With r²SCAN+rVV10, we obtain for HfBr₄ on clean Mo(110) (molecular adsorbate, areal density 0.89 nm⁻²) (remark: partly dissociated, with a bond stretched by over 18%) a net charge of the adsorbed species by Bader partitioning of -0.96 e and a work function shift upon adsorption of -0.60 eV.
Calculations on H₂(ads) on Ru(0001) with an initial EtCp coverage of 1.3 per nm² (A = 1.59 nm²) with rev-vdW-DF2 (remark: an adsorbed state may be short-lived) yield a net charge of the adsorbed species by Bader analysis of -0.08 e, an adsorbate-induced work function change of -0.07 eV and a maximum harmonic vibrational wavenumber of the adsorbate of 2122 1/cm.
Calculations on HCl adsorbed on amorphous SiO2 with 4.1 F per nm² (coverage 0.69 per nm², intact) with r²SCAN+rVV10 (remark: one small patch, and a learned potential made the glass; the surface is metastable, as it has a lower form) yield a net charge of the adsorbed species by Bader partitioning of 0.01 e and a vacuum level shift upon adsorption of -0.08 eV.
Calculations on adsorbed PH₃ on 4H-SiC(0001):OH with every surface Si site bearing one OH (molecular adsorbate, areal density 1.02 nm⁻²) with r²SCAN+rVV10 (remark: an idealized termination) yield a net charge of the adsorbed species by Bader partitioning of 0.02 e and a vacuum level shift upon adsorption of -0.12 eV.
With rev-vdW-DF2, we obtain for cyclo-CH₂CH₂CH₂CH₂CH adsorbed on Ir(211) a net charge of the adsorbed species by Bader analysis of 0.01 e, a work function change upon adsorption at one adsorbate per 1.09 nm² of -1.06 eV and a maximum harmonic vibrational wavenumber of the adsorbate of 3007 1/cm.
Calculations on CH2CHNH adsorbed on Al/Ni-terminated NiAl(110) with rev-vdW-DF2 yield a net charge of the adsorbed species by Bader analysis of -0.94 e, a work function change upon adsorption at one adsorbate per 0.94 nm² of -0.72 eV and a maximum harmonic vibrational wavenumber of the adsorbate of 3334 1/cm.
With r²SCAN+rVV10, we obtain for FNO adsorbed on the hydroxylated α-Al₂O₃ (0001) surface (15.3 bridging OH nm⁻²) (molecular adsorbate, areal density 0.73 nm⁻²) a net charge of the adsorbed species by Bader partitioning of -0.15 e and a vacuum level shift upon adsorption of 0.37 eV.
Calculations on AlMe2Cl adsorbed on fluorinated monoclinic HfO2(-111), with 18.3 F per nm² (molecular adsorbate, areal density 0.76 nm⁻²) with r²SCAN+rVV10 (remark: the surface is metastable, as it has a lower form; a bond of the surface opens) yield a net charge of the adsorbed species by Bader partitioning of 0.18 e and a vacuum level shift upon adsorption of 0.02 eV.